Simulation summary

[HSE06 hybrid DFT] Ga2AlSb3 (P63mc, no. 186), V_{Sb}^× (next to 3 Al and 1 Ga), 36-atom supercell, elemental reference states (remark: doubtful: it includes the strain energy of another functional's geometry): formation enthalpy = 4.0 eV
[HSE06 hybrid DFT] Ca3MgO4 (Pmmm), Li substituting for Mg, 1 in 4 (remark: doubtful: the run may have ended in a false, metastable or unconverged electronic or spin state): calculated widest DOS gap near the Fermi level E_F = 5.687 eV, calculated energy gap between occupied and unoccupied states = 0.000 eV, total spin moment m_s of the cell = 0.250 μ_B, maximum atom-resolved spin moment = 0.087 μ_B
[r2SCAN+D3(BJ)] Ca3SiO (Imma), Hf substituting for Ca (10-fold site), 1 in 18 (remark: doubtful: it includes the strain energy of another functional's geometry): ΔE_sub = 2.2 eV
[HSEsol] hexagonal tantalum disilicide, (11-20) surface, 10.3 Å thick film: work function Φ = 4.3 eV [experimental value: TaSi2 (P6222): work function 4.71 eV (298 K)]
[r2SCAN meta-GGA] copper aluminate (Fd-3m, no. 227), Cl_{O}, 12.5% Cl-doped: a-axis lattice constant = 8.284 Å, ⟨d⟩ from the doped site to its 4 NNs = 2.358 Å, relative variation of the volume per atom = 7.850 %
[HSE06 hybrid DFT] Mg3ZnAl3 (P63/m), (0001) surface, 11.7 Å film: work function Φ = 3.8 eV
[HSE06+D3(BJ)] InGa3Se2S2 (P-3m1), neutral In vacancy, 48-atom cell: calculated energy gap between occupied and unoccupied states = 0.000 eV
[HSE06 hybrid DFT] Fe3B4 (Immm, no. 71), (010) surface, 4.4 Å thick film: density of states within about 0.2 eV of the Fermi energy = 0.154 states/eV per atom, spin polarisation in the vicinity of the Fermi level = 34.53 %, maximum atom-resolved spin moment = 2.584 μ_B